| crystal | system | functional | remark | mean bond length of Ge [Å] | effective coordination number of Ge | mean bond length of Ti [Å] | effective coordination number of Ti |
|---|---|---|---|---|---|---|---|
| Ge-doped brookite TiO2 (5 Ge on Ti sites per 8 f.u.) | one quasi-random cell, stress-free, space group P1 | r2SCAN+rVV10 | not checked against measurements; the brookite cell's phonons weren't tested | 1.892 | 6 | 1.942 | 5.9 |